Calculated properties

| formula | space group | method | result |
|---|---|---|---|
| La<sub>2</sub>MnPt<sub>4</sub>Ge<sub>3</sub> | P-4m2 | DFT (r2SCAN) | quadrupole coupling size (Mn) 25.1 MHz; highest NQR line (Mn) 7.52 MHz |
| RbMgAlCl6 | P-31c | r2SCAN+rVV10 | quadrupole coupling size (Mg) 1.10 MHz; highest NQR line (Mg) 0.329 MHz; field gradient Vzz (Al) -0.08 ×10²¹ V/m²; field gradient's asymmetry (Al) 0.00; quadrupole coupling size (Al) 0.283 MHz; highest NQR line (Al) 0.085 MHz |
| BaPtGe | Pnma | DFT (r2SCAN) | quadrupole coupling size (Ge) 48.7 MHz; highest NQR line (Ge) 7.62 MHz |
| SrNiGe | P2<sub>1</sub>3 | DFT (r2SCAN) | quadrupole coupling size (Ni) 0.620 MHz; highest NQR line (Ni) 0.310 MHz; field gradient Vzz (Ge) 10.3 ×10²¹ V/m²; field gradient's asymmetry (Ge) 0.00; quadrupole coupling size (Ge) 48.8 MHz; highest NQR line (Ge) 8.13 MHz |
| Sc<sub>2</sub>MnSi<sub>3</sub> | P6<sub>3</sub>/mmc | DFT (r2SCAN) | quadrupole coupling size (Mn) 11.6 MHz; highest NQR line (Mn) 3.48 MHz; field gradient Vzz (Si) -4.79 ×10²¹ V/m²; field gradient's asymmetry (Si) 0.20 |
| Hf<sub>2</sub>ZrNiPt<sub>2</sub>Al<sub>3</sub> | Amm2 | DFT (r2SCAN) | quadrupole coupling size (Zr) 21.8 MHz; highest NQR line (Zr) 6.26 MHz; field gradient Vzz (Ni) 2.40 ×10²¹ V/m²; field gradient's asymmetry (Ni) 0.11; quadrupole coupling size (Ni) 9.38 MHz; highest NQR line (Ni) 4.70 MHz |
| K<sub>3</sub>Ti<sub>2</sub>NbO<sub>8</sub> | P-3m1 | DFT (r2SCAN) | quadrupole coupling size (Nb) 9.20 MHz; highest NQR line (Nb) 1.53 MHz |
| CsEuI<sub>2</sub>Cl | P4/mbm | r2SCAN+rVV10 | quadrupole coupling size (Eu) 288 MHz; highest NQR line (Eu) 86.5 MHz; field gradient Vzz (I) 7.09 ×10²¹ V/m²; field gradient's asymmetry (I) 0.70; quadrupole coupling size (I) 118 MHz; highest NQR line (I) 32.7 MHz |
| LaTaS<sub>4</sub> | I4<sub>1</sub>/amd | r2SCAN+rVV10 | quadrupole coupling size (Ta) 511 MHz; highest NQR line (Ta) 110 MHz; field gradient Vzz (S) 1.71 ×10²¹ V/m²; field gradient's asymmetry (S) 0.44; quadrupole coupling size (S) 2.86 MHz; highest NQR line (S) 1.48 MHz |
| Sr<sub>3</sub>CaBr<sub>8</sub> | R-3m | r2SCAN+rVV10 | quadrupole coupling size (Ca) 1.11 MHz; highest NQR line (Ca) 0.238 MHz |
| Sr<sub>2</sub>Cu(HSeO<sub>3</sub>)<sub>2</sub>(SeO<sub>3</sub>)<sub>2</sub> | P-1 | r2SCAN+U | quadrupole coupling size (Cu) 48.3 MHz; highest NQR line (Cu) 24.2 MHz; field gradient Vzz (H) 3.37 ×10²¹ V/m²; field gradient's asymmetry (H) 0.12; quadrupole coupling size (H) 0.233 MHz; highest NQR line (H) 0.182 MHz |
| ScMgRh | Pnma | DFT (r2SCAN) | quadrupole coupling size (Mg) 4.51 MHz; highest NQR line (Mg) 1.35 MHz; field gradient Vzz (Rh) -4.73 ×10²¹ V/m²; field gradient's asymmetry (Rh) 0.09 |